vapor-phase conversion of MoBr4 into MoH(CH3O)Br4 via CH3OH oxidative addition
functional: ωB97M-V on a saddle from the learned potential OrbMol-v2
remark: not checked against measurements; DFT didn't confirm this saddle
relative electronic energy of the TS, triplet path, referenced to infinitely separated reactants: 238.1 kJ/mol

gas-phase conversion of Nb(OH)3Cl2 to Nb(OH)4Cl via protonolysis by H2O with release of HCl
functional: PBE0-D3(BJ) on a saddle from the learned potential OrbMol-v2
remark: not checked against measurements; DFT didn't confirm this saddle
saddle-point electronic energy relative to the reactant asymptote on the singlet PES (step 2 of 2): -9.6 kJ/mol

the gas-phase protolysis RuH2(O)F2 + H2 → RuH3(O)F + HF
functional: ωB97M-V on a saddle from the learned potential OrbMol-v2
remark: not checked against measurements; DFT didn't confirm this saddle; a species has a lower, rearranged form
electronic energy of the singlet transition state relative to the separated reactants: 116.2 kJ/mol

gas-phase abstraction from SiHCl3 by atomic bromine to form SiCl3 and HBr
functional: PW6B95-D3(BJ) on a saddle from the learned potential OrbMol-v2
remark: not checked against measurements; DFT didn't confirm this saddle
doublet transition-state energy without ZPE, relative to the free reactants: -1.5 kJ/mol

gas-phase oxidative addition NbHCp2 + SiH2Cl2 → NbH(SiH2Cl)Cp2Cl
functional: r2SCAN-D4 on a saddle from the learned potential OrbMol-v2
remark: not checked against measurements; DFT didn't confirm this saddle
relative electronic energy of the TS, triplet path, referenced to infinitely separated reactants: 118.3 kJ/mol

gas-phase abstraction Ru(C2H5)Cp(CO)2 + Cl → Ru(CH3CH)Cp(CO)2 + HCl
functional: PBE0-D3(BJ) on a saddle from the learned potential OrbMol-v2
remark: not checked against measurements; DFT didn't confirm this saddle
doublet transition-state energy without ZPE, relative to the free reactants: -73.3 kJ/mol

gas-phase reaction between RuOF4 and SiH2Cl2 yielding the addition product Ru(SiH2ClO)ClF4
functional: r2SCAN-D4 on a saddle from the learned potential OrbMol-v2
remark: not checked against measurements; DFT didn't confirm this saddle
relative electronic energy of the TS, triplet path, referenced to infinitely separated reactants: 93.7 kJ/mol

vapor-phase conversion of RhCl(CO)2 into RhCl3(CO)2 via Cl2 oxidative addition
functional: ωB97M-V on a saddle from the learned potential OrbMol-v2
remark: not checked against measurements; DFT didn't confirm this saddle
electronic energy of the singlet transition state relative to the separated reactants: -14.2 kJ/mol